PET-OMat-S (machine-learned potential) predicts that V4CrMn (P4/mmm) has a lowest optical phonon at the zone centre (negative if imaginary) of 96.10 cm⁻¹. MACE-MPA-0 (machine-learned potential) gives MgCd4S3Se2 (R3m) a lowest optical phonon at the zone centre (negative if imaginary) of 24.92 cm⁻¹. PET-OMAD-S (machine-learned potential) predicts that Pb3Cd2S2Te3 (Cm) has a lowest optical phonon at the zone centre (negative if imaginary) of 34.42 cm⁻¹. DFT-PBEsol predicts that Mn5CoSi6 (Immm) (remark: not the ground state) has a lowest optical phonon at the zone centre (negative if imaginary) of 117.1 cm⁻¹. Stillinger-Weber (force field) predicts that ZnHgSSe (P3m1) (-4.5% biaxial strain in the (10-10) plane, other dimensions held) has a lowest optical phonon at the zone centre (negative if imaginary) of 67.73 cm⁻¹. PET-MAD-S 1.6 (machine-learned potential) predicts that Rb2Sc2Sb2S (I4/mmm) has a lowest optical phonon at the zone centre (negative if imaginary) of 56.51 cm⁻¹. PET-OMat-S (machine-learned potential) gives Ti3NbNi2 (P4/mmm) a lowest optical phonon at the zone centre (negative if imaginary) of 89.76 cm⁻¹. PET-OMat-S (machine-learned potential) predicts that La2Mg6SiGe (Amm2) has a lowest optical phonon at the zone centre (negative if imaginary) of 50.15 cm⁻¹. SevenNet-l3i5 (machine-learned potential) predicts that Mn5Co6Al (Cmmm) has a lowest optical phonon at the zone centre (negative if imaginary) of 43.71 cm⁻¹. DFT-PBEsol predicts that WRh2Al (P4/mmm) has a lowest optical phonon at the zone centre (negative if imaginary) of 143.6 cm⁻¹. PET-OMat-S (machine-learned potential) predicts that Rh7Sn (Fm-3m) has a lowest optical phonon at the zone centre (negative if imaginary) of 97.02 cm⁻¹. MACE-MPA-0 (machine-learned potential) predicts that NaBiTi2O6 (C2/c) has a lowest optical phonon at the zone centre (negative if imaginary) of 31.23 cm⁻¹.